Simulation summary

We ran HISS on oxygen interstitial close to the amorphous Al2O3/amorphous InGaZn4O7 interface (5.4 Å deep in the amorphous Al2O3 measured from interface #2, number of bonds: 1 to O for charge +2 e, 4 to Al for charge -2 e) (remark: one site in one model; the glass itself may hold the carrier; the defect moves or rebonds away from this site; not converged with the cell's size; its depth differs with its charge; the same calculation in HSE06 missed its lab check) and found that its Fermi level above the amorphous InGaZn4O7 VBM at which charge states 0 and -2 have equal formation energy is 2.48 eV.